Calculations on triclinic KNaMnSi₄O₁₀ (P1̄) with r2SCAN+U yield an average Bader volume per K atom of 20.2 Å³, an average Bader volume per Na atom of 9.3 Å³, an average Bader volume per Mn atom of 12.2 Å³, an average Bader volume per Si atom of 2.8 Å³ and an average Bader volume per O atom of 17.8 Å³.

Calculations on monoclinic Zr₂Nb₃Si₄ (P2₁/c) with r²SCAN yield an average Bader volume per Zr atom of 14.6 Å³, an average Bader volume per Nb atom of 15.1 Å³ and an average Bader volume per Si atom of 18.9 Å³.

Calculations on orthorhombic LaGeS₃ (Pna2₁) with r²SCAN yield an average Bader volume per La atom of 21.0 Å³, an average Bader volume per Ge atom of 14.2 Å³ and an average Bader volume per S atom of 26.5 Å³.

Calculations on Ba3Al10TiO20 (C2/m) with r²SCAN yield an average Bader volume per Ba atom of 23.5 Å³, an average Bader volume per Al atom of 3.5 Å³, an average Bader volume per Ti atom of 6.6 Å³ and an average Bader volume per O atom of 15.5 Å³.

Calculations on Sc2ZrSb3 (I4/mmm) with r2SCAN+rVV10 yield an average Bader volume per Sc atom of 12.2 Å³, an average Bader volume per Zr atom of 16.2 Å³ and an average Bader volume per Sb atom of 36.3 Å³.

With r²SCAN, we obtain for tetragonal Y₅Se₄S (I4/mmm) an average Bader volume per Y atom of 16.1 Å³, an average Bader volume per Se atom of 31.2 Å³ and an average Bader volume per S atom of 28.5 Å³.

With r²SCAN, we obtain for tetragonal MnCoSi₂ (P4/mmm) an average Bader volume per Mn atom of 10.3 Å³, an average Bader volume per Co atom of 11.1 Å³ and an average Bader volume per Si atom of 10.0 Å³.

Calculations on tetragonal Zr₄NiPd (P4/mcc) with r²SCAN yield an average Bader volume per Zr atom of 18.7 Å³, an average Bader volume per Ni atom of 18.8 Å³ and an average Bader volume per Pd atom of 21.9 Å³.

Calculations on Ba4LuRe2O12 (R-3m) with r²SCAN yield an average Bader volume per Ba atom of 22.0 Å³, an average Bader volume per Lu atom of 11.3 Å³, an average Bader volume per Re atom of 8.9 Å³ and an average Bader volume per O atom of 13.0 Å³.

Calculations on ScAu4In (Cmmm) with r²SCAN yield an average Bader volume per Sc atom of 10.4 Å³, an average Bader volume per Au atom of 21.2 Å³ and an average Bader volume per In atom of 15.6 Å³.

Calculations on orthorhombic Y₅Fe₂Se₂ (Cmcm) with r²SCAN yield an average Bader volume per Y atom of 19.2 Å³, an average Bader volume per Fe atom of 25.1 Å³ and an average Bader volume per Se atom of 32.2 Å³.

With r2SCAN+U, we obtain for RbPuVF6 (Imma) an average Bader volume per Rb atom of 27.0 Å³, an average Bader volume per Pu atom of 18.1 Å³, an average Bader volume per V atom of 11.3 Å³ and an average Bader volume per F atom of 15.3 Å³.

With r2SCAN+rVV10, we obtain for monoclinic Ba₂In₃Bi₂ (C2/m) an average Bader volume per Ba atom of 30.3 Å³, an average Bader volume per In atom of 31.5 Å³ and an average Bader volume per Bi atom of 45.0 Å³.

With r²SCAN, we obtain for Y2CoAl8 (P4/mmm) an average Bader volume per Y atom of 15.3 Å³, an average Bader volume per Co atom of 30.2 Å³ and an average Bader volume per Al atom of 16.9 Å³.

Calculations on monoclinic Sr₃Pd₄Zn₂ (C2/m) with r²SCAN yield an average Bader volume per Sr atom of 19.2 Å³, an average Bader volume per Pd atom of 27.6 Å³ and an average Bader volume per Zn atom of 18.6 Å³.

Calculations on hexagonal V₄AlGeC₂ (P6̄m2) with r²SCAN yield an average Bader volume per V atom of 9.6 Å³, an average Bader volume per Al atom of 17.0 Å³, an average Bader volume per Ge atom of 17.8 Å³ and an average Bader volume per C atom of 10.6 Å³.

With r2SCAN+rVV10, we obtain for cubic LiCr₅Te₈ (F4̄3m) an average Bader volume per Li atom of 3.8 Å³, an average Bader volume per Cr atom of 13.3 Å³ and an average Bader volume per Te atom of 37.3 Å³.

Calculations on hexagonal NdAuSn (P6₃mc) with r²SCAN yield an average Bader volume per Nd atom of 20.7 Å³, an average Bader volume per Au atom of 27.9 Å³ and an average Bader volume per Sn atom of 26.4 Å³.

Calculations on cubic Sr₄As (Pm3̄m) with r2SCAN+rVV10 yield an average Bader volume per Sr atom of 45.7 Å³ and an average Bader volume per As atom of 52.1 Å³.

With r²SCAN, we obtain for tetragonal Sr₂Ir₄Sn₃Ge (P4̄m2) an average Bader volume per Sr atom of 18.2 Å³, an average Bader volume per Ir atom of 25.6 Å³, an average Bader volume per Sn atom of 19.6 Å³ and an average Bader volume per Ge atom of 17.4 Å³.

Calculations on rhombohedral Li₂FeRh₃O₈ (R3̄m) with r2SCAN+U yield an average Bader volume per Li atom of 3.4 Å³, an average Bader volume per Fe atom of 7.6 Å³, an average Bader volume per Rh atom of 11.2 Å³ and an average Bader volume per O atom of 13.0 Å³.

Calculations on orthorhombic NbMoB₂ (Pmc2₁) with r²SCAN yield an average Bader volume per Nb atom of 12.0 Å³, an average Bader volume per Mo atom of 13.5 Å³ and an average Bader volume per B atom of 8.9 Å³.

Calculations on orthorhombic Ba₃Ag₄Au₄ (Immm) with r²SCAN yield an average Bader volume per Ba atom of 27.2 Å³, an average Bader volume per Ag atom of 24.3 Å³ and an average Bader volume per Au atom of 29.4 Å³.

With r²SCAN, we obtain for monoclinic RbNaMgO₂ (C2/c) an average Bader volume per Rb atom of 25.2 Å³, an average Bader volume per Na atom of 8.2 Å³, an average Bader volume per Mg atom of 5.2 Å³ and an average Bader volume per O atom of 20.2 Å³.

Calculations on orthorhombic Mg₂Pt₄In₃ (Cmce) with r²SCAN yield an average Bader volume per Mg atom of 7.0 Å³, an average Bader volume per Pt atom of 26.2 Å³ and an average Bader volume per In atom of 18.0 Å³.

With r²SCAN, we obtain for orthorhombic Hf₂AuAl₃ (Fmmm) an average Bader volume per Hf atom of 15.8 Å³, an average Bader volume per Au atom of 28.0 Å³ and an average Bader volume per Al atom of 15.5 Å³.

With r²SCAN, we obtain for monoclinic Ca₃In₄Al₂ (C2/m) an average Bader volume per Ca atom of 15.3 Å³, an average Bader volume per In atom of 35.2 Å³ and an average Bader volume per Al atom of 23.0 Å³.

With r²SCAN, we obtain for rhombohedral Ba₂Pd₆SnAs (R3̄m) an average Bader volume per Ba atom of 27.8 Å³, an average Bader volume per Pd atom of 22.3 Å³, an average Bader volume per Sn atom of 21.9 Å³ and an average Bader volume per As atom of 18.4 Å³.

Calculations on monoclinic Zr₂Pd₄Cu₃ (C2/m) with r²SCAN yield an average Bader volume per Zr atom of 12.8 Å³, an average Bader volume per Pd atom of 17.7 Å³ and an average Bader volume per Cu atom of 13.2 Å³.

With r²SCAN, we obtain for monoclinic MgInGa₃ (P2₁/c) an average Bader volume per Mg atom of 6.9 Å³, an average Bader volume per In atom of 26.4 Å³ and an average Bader volume per Ga atom of 23.5 Å³.

Calculations on cubic Co₅MnSe₈ (F4̄3m) with r²SCAN yield an average Bader volume per Co atom of 11.2 Å³, an average Bader volume per Mn atom of 14.5 Å³ and an average Bader volume per Se atom of 23.2 Å³.

Calculations on Y2Au3Al4Ge (P-4m2) with r²SCAN yield an average Bader volume per Y atom of 16.6 Å³, an average Bader volume per Au atom of 34.0 Å³, an average Bader volume per Al atom of 8.4 Å³ and an average Bader volume per Ge atom of 25.0 Å³.